DFT results

1. InGaZnO4 with an amorphous structure, O atom (neighbours Ga at 1.86 Å (which has 4 O), Zn at 1.91 Å (4 O), Zn at 2.10 Å (5 O), Ga at 2.29 Å (5 O); 2.37 Å from the defect) at an O vacancy (charge +2; the missing O was bonded to 2 In, 1 Ga and 1 Zn; nearest metals Ga at 2.2 Å, Zn at 2.4 Å, In at 2.4 Å, In at 3.0 Å and Zn at 3.4 Å), 1 eV broadening, energy scale calibrated to ZnO's measured peak: r2SCAN with half a core hole (remark: such values missed their lab check; a learned potential made the glass) X-ray absorption onset E_onset at the O K edge (0.25 Mb criterion) 531.92 eV, O K-edge XAS centroid (528–548 eV) 539.07 eV, O K-edge XANES peak energy (peak 1 of 4) 535.5 eV, O K-edge XAS peak position (peak 2 of 4) 539.4 eV, O K-edge photoabsorption peak location (no. 3 of 4) 541.5 eV, E_peak (O K-edge XAS, peak 4 of 4) 545.8 eV